{"formula": "Pd3Tl", "sg": "P63/mmc", "xc": "r2SCAN", "total magnetic moment per atom [Bohr magnetons per atom]": 0.00}
{"formula": "KGaSb2", "sg": "P4_2/mnm, #136", "xc": "r²SCAN+rVV10", "total magnetic moment per atom [Bohr magnetons per atom]": 0.00}
{"formula": "NaAl3Si2F18", "sg": "P-3m1, #164", "xc": "r2SCAN", "total magnetic moment per atom [Bohr magnetons per atom]": 0.00}
{"formula": "Na4Fe3Ge3O12Cl", "sg": "P-43n, #218", "xc": "r²SCAN+U+rVV10", "total magnetic moment per atom [Bohr magnetons per atom]": 0.00}